Calculated properties

Compound	System	Method	Remark	Result
amorphous InGaZnO_x (In/Ga/Zn molar ratio 2/1/3)	O atom (bonded to 2 In, 1 Ga and 1 Zn; 2.83 Å from the defect) at an O vacancy holding one H (charge +1; as H on metal; the missing O was bonded to 2 In and 1 Ga; nearest metals In at 2.1 Å, In at 2.3 Å, Ga at 2.7 Å, Zn at 3.0 Å and Ga at 3.2 Å)	DFT (r2SCAN)	not checked against measurements; a learned potential made the glass; includes a lasting rearrangement of the glass; without the cell's charged background, about 0.2 eV higher per unit of positive charge; with the core hole its sign may differ	ΔE_B(O 1s, initial state) with respect to the pristine-film O average -0.31 eV; ΔE_B(O 1s, initial state) with respect to the same site in the defect-free cell 0.19 eV
O at the grain boundary of a Σ5 (001) twist bicrystal of fcc Al	1.25 solute atoms per nm²	DFT (PBEsol)	the same calculation in r2SCAN missed its lab check	lowest segregation energy E_seg,min with respect to the most stable solute site in bulk Al (negative if bound) -0.15 eV
interstitial H at the coincidence interface of Si-terminated NiSi2(111) with O-terminated α-quartz SiO2(0001)	most stable interstitial site, one solute atom per 0.88 nm², matched at 7:4 surface cells, rotated by 19.1°, SiO2 strained by 2.4% and 2.4%	DFT (r2SCAN)	not checked against measurements; an idealized interface, with no sites tried inside the SiO2; the partner has distorted	energy change on segregation from an interstitial site in bulk NiSi2 (negative if energetically favourable) -2.06 eV
rearranged form of amorphous HfO2 with F, then modified (O replaced by 2 F: 1.7 per nm²)	recoil ejection of HfF from the surface, kick along the outward normal to the group HfF as a whole, which has 1 Hf-O and 6 Hf-F bonds to the surface and whose Hf lies 1.76 Å below the highest atom, 1.19 nm² cell at 0 K, one trajectory after a recoil of 16.27 eV, the departing fragment being the kicked atoms with any ligands that hung on them, less any that have broken away	r2SCAN molecular dynamics	may be off, as the trajectory didn't conserve energy well; a learned potential made the glass	sum of the atomic-sphere magnetic moments of the departing fragment at 143.41 fs 0.00 μB; sum of the atomic-sphere magnetic moments of the departing fragment at 166.9 fs 0.00 μB; sum of the atomic-sphere magnetic moments of the departing fragment at 193.82 fs 0.00 μB
diamond cubic silicon	pair made of carbon on a lattice site and indium on a lattice site (CSi–InSi), charge 0, spin 1/2, about Cs symmetry, nucleus: Si with 4 Si at 2.34 to 2.36 Å, 2.34 Å from the atom with the most spin, mean of 2 alike	DD-PBE0 on HSE06 geometries	the cell is far too small for this state; the isotropic part lacks core polarization	²⁹Si isotropic hyperfine coupling constant -1.44 MHz; anisotropic ²⁹Si hyperfine constant b (A∥ = a + 2b) -3.49 MHz
diamond(111) surface, elsewhere covered by H	reaction BH2* → BH* + H* (decomposition of an adsorbed fragment; the group's H moves to a surface C atom that is two bonds from its site) at two neighbouring top atoms (C-BH2 and bare C), 0.88 nm² cell	r2SCAN+rVV10	charges from the smooth valence density	Bader atomic charge on the reacting C centre at the saddle point -0.07 e; Bader atomic charge on the reacting B centre at the saddle point 1.37 e; Bader atomic charge on the reacting H centre at the saddle point -0.14 e
Hf(NH3)Cl(ads) → HfCl(ads) + NH3(ads) on mixed-terminated (Hf/N) HfN(100)	-	rev-vdW-DF2	the saddle is mainly another motion than the bond's breaking	Hf-N bond length in the transition state (breaking bond) 2.38 Å; imaginary frequency of the transition state (magnitude, rigid slab) 44 cm-1; q_ads(TS), net Bader charge 0.25 e; zero-point energy contribution to the forward activation barrier -0.01 eV
OH-terminated α-Al2O3(0001) with 15.3 bridging OH nm⁻²	band of the antisymmetric C-H stretch of CH3 bonded to Si (the higher in wavenumber of 2 such; 2 modes per cell) at the reacting site after the step O-H* + O-SiMe2(NMe2)* → (O)2SiMe2* + HNMe2 (earlier: SiMe2(NMe2)2 binds at O-H and loses NMe2 as HNMe2), 1.4 nm² cell	rev-vdW-DF2	the product may have lower forms	average bond length for the stretching mode 1.098 Å
H/Ge(110)	reaction CH3(g) + H* → CH4(g) (abstraction by a radical) at a surface Ge atom, 1.36 nm² cell	rev-vdW-DF2//r2SCAN+rVV10	not checked against measurements	ΔE_ads before reaction (negative if bound) -0.11 eV; energy change on going from the separated reactants to the separated products -1.74 eV; reaction energy ΔE, separated reactants → adsorbed products (before desorption) -1.83 eV; energy needed to release the adsorbed product into the gas phase 0.09 eV
α-cristobalite SiO2(101) with 4.9 single silanols per nm²	reaction Mg-O-H* + AlMe3 → Mg-O-AlMe2* + CH4 (next cycle's ligand exchange; following O-H* + MgCp2 → O-Mg(C5H5)* + CpH and then O-Mg(C5H5)* + H2O → O-Mg(OH)* + CpH; the grafted Mg is bonded to two O and one OH of the surface), 1.63 nm² cell	rev-vdW-DF2//r2SCAN+rVV10	r2SCAN+rVV10 missed its lab check on barriers; the reference surface relaxed to a lower form; the starting fragment isn't quite the equation's; the surface rearranged as it relaxed	ΔE‡ relative to separated reactants -0.22 eV; reverse barrier from the adsorbed products 1.28 eV
Al-doped polar orthorhombic Hf0.25Zr0.75O2 (Pca2₁) with Al on 6.25% of cation sites and charge-compensating vacancies on 1.56% of O sites	stress-free, one quasi-random Zr23Hf7Al2O63 cell, single domain, axis 1 the long one and 3 along the polarization as counted from fluorite	DFT (PBEsol)	not checked against measurements; functionals disagree widely	piezoelectric tensor component d33 -2.6 pm/V; d33,f piezo coefficient of a clamped thin film (c-axis direction) -4.82 pm/V
bare RuO2(110)	ordered monolayer of the phosphonic acid C8H19O3P (R-PO(OH)2 → RPO3H* + H*, R = octyl, H* on a surface anion), 2.55 molecules per nm², 1 per cell	rev-vdW-DF2	not checked against measurements; r2SCAN+rVV10's magnetism here may be an artefact; without spin, though the layer may be magnetic	average reaction energy per adsorbate (uncoated surface and gas as reference, negative = favourable) -4.11 eV; reaction energy per unit area relative to the uncoated surface and gas-phase molecules (negative = favorable) -10.5 eV/nm²